Calculated properties

YPd2CuAl4 (space group R-3m, #166) by r²SCAN → colour CIELAB (L*) 76, colour CIELAB (a*) 0.00, colour CIELAB (b*) 6, colour CIELAB (C*) 6
RaMg3Pb2 (space group C2/m, #12) by r²SCAN → nearest neighbours (Mg–Pb) 2.91 Å, nearest neighbours (Ra–Pb) 3.75 Å